Computed values

| crystal | symmetry | method | interlayer sliding barrier [meV/Å²] | sliding energy barrier (higher value if there are two interlayer gaps) [meV/Å²] |
|---|---|---|---|---|
| Na2SnGeF6 | Pm | rev-vdW-DF2 | 4.01 | 4.01 |
| yttrium oxybromide (YOBr) | P4/nmm | optB86b-vdW | 6.43 | 6.43 |
| rucklidgeite (PbBi2Te4) | R-3m | r2SCAN+rVV10 | 2.88 | 2.88 |